DFT results

ordered Ge0.5Si6.5C (Cm, #8), P substitutional on Si (site 1 of 10), 1 out of 26 by HSE06 hybrid DFT => density of states N(E) averaged over approximately EF ± 0.4 eV 0.099 states/eV per atom